Simulation summary

PBEsol+DMFT at 600 K with a fixed double counting, paramagnetic predicts that trigonal ZrTiVMn3 intermetallic in P-3m1 has a DMFT bandgap Eg in the PM phase of 0.0 eV, a ratio of the DMFT effective mass to the band mass of 1.86, a DMFT Sommerfeld coefficient per mole of formula units of 41.4 mJ/(mol K²), a largest unscreened (instantaneous) local moment along one axis within DMFT of 2.31 μB and a largest long-lived local moment along one axis in paramagnetic DMFT of 0.92 μB.